{"formula": "Ni2AlSi", "sg": "P63/mmc", "xc": "r2SCAN", "formation energy [eV/atom]": -0.58}
{"formula": "BaSi3", "sg": "I4/mmm", "xc": "r2SCAN", "formation energy [eV/atom]": -0.18}
{"formula": "CsMn2P2", "sg": "I4/mmm", "xc": "r2SCAN", "formation energy [eV/atom]": -0.68}
{"formula": "LiTlI2", "sg": "I4/mcm", "xc": "LDA", "formation energy [eV/atom]": -0.89}
{"formula": "KAcZr2O6", "sg": "Cm", "xc": "PBEsol", "formation energy [eV/atom]": -3.26}
{"formula": "CaFe2Si2", "sg": "I4/mmm", "xc": "PBEsol", "formation energy [eV/atom]": -0.50}
{"formula": "MgPdZn", "sg": "Pnma", "xc": "r2SCAN", "formation energy [eV/atom]": -0.50}
{"formula": "KAl(CN2)2", "sg": "I41/acd", "xc": "r2SCAN", "formation energy [eV/atom]": -0.62}
{"formula": "Bi2SeS2", "sg": "P-3m1", "xc": "r2SCAN+rVV10", "formation energy [eV/atom]": -0.41}
{"formula": "Na3BaSrN", "sg": "P21/m", "xc": "r2SCAN", "formation energy [eV/atom]": -0.31}
{"formula": "Nb2SnSb3", "sg": "Fmm2", "xc": "PBE", "formation energy [eV/atom]": -0.20}
{"formula": "KNb2O5", "sg": "Cmmm", "xc": "r2SCAN", "formation energy [eV/atom]": -2.76}